Br-terminated Si(001)-(2×1) except at the reaction site, reaction GeH4(g) → GeH3* + H* (dissociative adsorption) at the two atoms of one dimer (bare Si and bare Si), cell cross-section 2.36 nm² parallel to the surface
functional: rev-vdW-DF2//r2SCAN+rVV10
remark: r2SCAN+rVV10 missed its lab check on barriers
energy barrier measured from the adsorbed state: 0.27 eV
energy of the transition state above the separated reactants: -0.30 eV
reverse barrier height Eb,rev: 1.94 eV

tungsten silicide (space group I4/mmm, tetragonal), C11b phase, tensile loading in the [001] direction at a fixed hydrostatic pressure of −2 GPa, remaining stresses relaxed, stress and strain measured from the hydrostatically loaded crystal
functional: DFT (r2SCAN)
remark: past the first instability in r2SCAN
true stress in tension at 10% strain: 33.0 GPa
true stress in tension at 12.5% strain: 35.9 GPa
true stress in tension at 15% strain: 37.1 GPa
true stress in tension at 16.2% strain: 37.4 GPa
true stress in tension at 17.5% strain: 37.1 GPa
true stress in tension at 20% strain: 36.1 GPa

(0001)-oriented α-Al2O3 with a hydroxylated surface (5.1 terminal and 5.1 bridging OH sites/nm²), band of the O-H stretch of OH bonded to Al (7 modes per cell), cell covering 1.4 square nanometres
functional: DFT (PBEsol)
remark: not checked against measurements; rough, from few k-points
in-plane infrared intensity Ix + Iy per cell: 170 km/mol

amorphous Ta2O5 surface with an OH density of 4.7 nm⁻², reaction O-[C4H12NSi]* + Ru(EtCp)2 → O-Ru(EtCp)* + [C4H12NSi]EtCp (Ru(EtCp)2 = bis(ethylcyclopentadienyl)ruthenium) at a full inhibitor layer of bis(dimethylamino)dimethylsilane (bound by SiMe2(NMe2)2 + H* → SiC4H12N* + C2H7N; 3.1 per nm²), 1.27 nm² periodic slab, gas held at 10 Pa
functional: transition-state theory on optB88-vdW//r2SCAN+rVV10
remark: not checked against measurements; from a constrained structure, not a true saddle; one patch of a glass that a learned potential made; the final products' energy is unknown; the slab has a lower form; with estimated vibrations
lg(r_net / s⁻¹) per site, competing pathways excluded, T = 150 °C: -62.4
lg(r_net / s⁻¹) per site, competing pathways excluded, T = 250 °C: -50.9
lg(r_net / s⁻¹) per site, competing pathways excluded, T = 350 °C: -43.1

amorphous ternary oxide containing indium and zinc in a mole ratio of 1 to 1, Zn atom (bonded to 5 O at 1.95 to 2.27 Å), quenched structure 3, no defects
functional: LAK on r2SCAN geometries
remark: such values missed their lab check; a learned potential made the glass; the sign means little, as η is near 1
⁶⁷Zn quadrupolar coupling constant C_Q: 19.6 MHz

gaseous BH3(NH3), name: amminetrihydridoboron
functional: ωB97X-D3(BJ)
B–H distance (center to ligand): 1.213 Å
B–N separation: 1.658 Å
H-B-H bond angle: 114 °
bond angle ∠(H–B–N): 105 °

solid Ti(C6H7N2)2(NMe2)2 (C6H7N2 has SMILES CN=c1cccc[n-]1), molecular crystal, space group Fdd2, 2 formula units per primitive cell
functional: PBE0-D4//rev-vdW-DF2
remark: the same calculation in rev-vdW-DF2 missed its lab check on differences between like compounds
static-lattice sublimation energy: 108.4 kJ/mol
sublimation enthalpy at 298 K, estimated as the static lattice energy magnitude minus 2RT: 103.4 kJ/mol
D4 term of the sublimation energy excluding zero-point and thermal effects: 130.8 kJ/mol

single Rh adatom at an A-type step on Rh(111) with Mn in every other edge site
functional: transition-state theory on PBEsol
remark: the same calculation in r2SCAN+rVV10 missed its lab check on barriers; the adatom is metastable, as it's lower once it enters or rearranges the surface; the added element's arrangement is assumed
per-path rate constant for adatom hopping on the terrace at 25 °C: 1.7e+09 s⁻¹
per-path rate constant for adatom hopping on the terrace at 100 °C: 7.2e+09 s⁻¹
per-path rate constant for adatom hopping on the terrace at 250 °C: 3.7e+10 s⁻¹
per-path rate constant for adatom hopping on the terrace at 400 °C: 9.1e+10 s⁻¹